crystal & case & theory & remark & Fermi level above the amorphous Al2O3 VBM at which charge states +2 and +1 have equal formation energy [eV] \\
\hline
an O vacancy with added 2 F near the interface of amorphous Al2O3 on amorphous SiO2 & 1.7 Å into the amorphous SiO2 from interface 1 & TASK & one site in one model; one charge is only metastable; includes a wider rearrangement of the stack; involves a charge at which the stack's own anions bond to each other; its depth differs with its charge; the same calculation in HSE06 missed its lab check & -0.67 \\